First-principles data

Sc₆O₅ (C2/m)
functional: r2SCAN meta-GGA
shear modulus: 84 GPa
Young's modulus: 216 GPa

Cr₄Re (I4/m)
functional: r2SCAN meta-GGA
shear modulus: 127 GPa
Young's modulus: 306 GPa

Nd₃S₂I₅ (Pnma)
functional: r²SCAN+rVV10
shear modulus: 14 GPa
Young's modulus: 37 GPa

TiV₂O₄ (Cmmm)
functional: r²SCAN+U
shear modulus: 81 GPa
Young's modulus: 200 GPa

NaZn(SO₄)F (C2/c)
functional: r²SCAN+U
shear modulus: 30 GPa
Young's modulus: 80 GPa

zinc tin arsenide (P-4m2)
functional: r²SCAN+rVV10
shear modulus: 36 GPa
Young's modulus: 91 GPa
observed: ZnSnAs2 (I-42d): Young's modulus 97.7 GPa

Np₂Ru₃Ge (R-3m)
functional: r2SCAN meta-GGA
shear modulus: 47 GPa
Young's modulus: 127 GPa

Ba₂MnO₄ (Pnma)
functional: r2SCAN meta-GGA
shear modulus: 25 GPa
Young's modulus: 68 GPa